{"formula": "a-InGaZnO₄ model prepared by cooling at 270 K/ps", "case": "96 O atoms, melt-quench model no. 6, without defects", "xc": "DFT (r2SCAN)", "remark": "not checked against measurements; a learned potential made the glass", "initial-state O 1s core-electron binding energy (CEBE) relative to the mean of all O atoms, averaged across the 7 with bonds to 2 Ga and 1 Zn [eV]": -0.04, "initial-state O 1s core-electron binding energy (CEBE) relative to the mean of all O atoms, averaged across the 3 with bonds to 2 Ga and 2 Zn [eV]": 0.10, "mean initial-state 1s binding energy of the 4 O atoms bound to 3 Ga minus that of all O atoms [eV]": 0.13, "initial-state O 1s core-electron binding energy (CEBE) relative to the mean of all O atoms, averaged across the 8 with bonds to 2 In and 1 Ga [eV]": 0.05, "average initial-state O 1s binding energy shift of the 5 atoms coordinated by 2 In, 1 Ga and 1 Zn relative to the overall O average [eV]": -0.07, "initial-state O 1s core-electron binding energy (CEBE) relative to the mean of all O atoms, averaged across the 5 with bonds to 2 In and 1 Zn [eV]": -0.50}